Simulation summary

solid Gd(C13H28N3)3 (C13H28N3 has SMILES CC(C)N=C([N-]C(C)C)N(C(C)C)C(C)C), hypothetical P21/c molecular crystal with 4 formula units in the primitive cell, packing taken from the Ce analog by rev-vdW-DF2 (remark: this method missed its lab check on differences between like compounds; this functional's sublimation energies depend on the pseudopotentials) => magnitude of the static lattice energy (vibrations neglected) 176.0 kJ/mol, enthalpy of sublimation at 298 K, estimated as the static sublimation energy minus 2RT 171.1 kJ/mol, static sublimation energy without molecular relaxation 190.9 kJ/mol, ΔE_intra (crystal conformation → relaxed gas-phase conformation) -14.9 kJ/mol
near-interface V_Si at the polar faces of 4H-SiC under nitrided SiO2, 3.2 Å into the 4H-SiC from interface 1, the Si face, (0001), of 4H-SiC against nitrided SiO2, at a site bonded to 4 C by DFT-r2SCAN (remark: one site in one model; the defect moves or rebonds away from this site; a broken-symmetry spin state; the same calculation in HSE06 missed its lab check) => defect effective U parameter centered on charge state -1 0.45 eV
HfO2(001) (monoclinic, clean surface), O atom (bonded to 2 H, and to 2 Hf of the surface; donating an H bond to O) of intact adsorbed H2O, areal coverage of 0.95 per square nanometer by r²SCAN ΔSCF on r²SCAN+rVV10 geometries (remark: its lab check passed, but had no case like this; the surface is metastable, as it has a lower form; at best metastable, as a reacted form is lower) => O 1s BE (vs. E_vac of the adsorbate-free surface, one-point calibration to experiment) 539.93 eV, XPS chemical shift of O 1s from the substrate component 3.88 eV, initial-state O 1s chemical shift referenced to the substrate signal 2.26 eV, O 1s core-level shift from the substrate line (final-state part only) 1.62 eV
lanthanum rhodium germanide La3Rh4Ge4 [Immm, orthorhombic], r2SCAN-relaxed structure, a < b < c by r²SCAN + SOC + Boltzmann transport with a constant mean free path (remark: the same calculation in r2SCAN missed its lab check; so anisotropic that a polycrystal's value can lie far from the mean) => apparent Hall density at T = 295 K based on the magnitude of the average RH 3.06 ×10²² cm⁻³, ratio of Hall mobility to mean free path (in nm) at 295 K 0.865 cm²/Vs
bare Ta(110), ordered monolayer of the amine C12H27N (R-NH2 → RNH2*, R = dodecyl), 3.72 molecules per nm², 2 per cell by optB88-vdW on rev-vdW-DF2 geometries (remark: this kind of calculation missed its lab check; such changes were mostly too negative; noisy by about 0.05 eV) => Φ_coated − Φ_uncoated -2.58 eV
tetragonal (P42/nmc) ZrO2 with Y on 12.5% of the cation sites and compensating vacancies on 3.12% of the O sites, clamped to the polar phase's (001) plane at 0% biaxial strain, in its own lowest orientation, one quasi-random Zr28Y4O62 cell by DFT-r2SCAN (remark: the same calculation in r2SCAN+rVV10 missed its lab check; a more distorted form of the stress-free polar phase is lower; the tetragonal cell is distorted, and is tetragonal only on average) => energy difference from the polar Pca2_1 film, E − E_film(Pca2_1) -20.3 meV per formula unit
reaction Hf(NH3)CpCl3* → Hf(NH3)CpCl2* + Cl* on Hf/N-terminated HfN(100) by harmonic transition-state theory on rev-vdW-DF2 (remark: this method missed its lab check on barriers) => base-10 logarithm of the per-site reverse rate constant in s⁻¹ at 300 °C and unit coverages 12.4
bixbyite In2O3, Be-for-In substitution, charge +1, spin 1, on the In site with 6 O at a mean 2.19 Å, about C1 symmetry, nucleus: In with 6 O at 2.14 to 2.32 Å, 2.14 Å from the atom with the most spin by r²SCAN on HSE06 geometries (remark: a lower, rearranged state exists) => Voronoi atomic spin population ρ -0.010 electrons